Simulation summary

Calculations on Mg4NiO4(OH)2 (R-3m) with r²SCAN+U+rVV10 (remark: the magnetic order is undecided) yield a largest atom-resolved magnetic moment of 1.70 Bohr magnetons, a saturation magnetization of 0.21 T and an E(lowest non-FM order) − E(FM) of 0.0 meV per magnetic atom.

Calculations on Fe3Ir (Fm-3m) with r²SCAN yield a largest atom-resolved magnetic moment of 3.08 Bohr magnetons, a saturation magnetization of 2.20 T, an absolute DOS spin polarization at E_F of 18 % and an E(lowest non-FM order) − E(FM) of 177 meV per magnetic atom.